DFT results

Sn2TeI2 (space group R-3m) / r2SCAN+rVV10 / net magnetic moment: 0.0 μB per atom
IrCuBaS3 (space group Cmcm) / r2SCAN / formation energy: -0.9 eV per atom
Ta2SrO6 (space group P-31m), non-spin-polarized / r2SCAN / formation energy: -3.3 eV per atom
hexagonal LaCl3 / r2SCAN, of the electrons alone, at long wavelengths / birefringence: 0.077 / refractive index: 1.898 [expt.: refractive index 1.9 (at 335 nm, at emission peak wavelength)]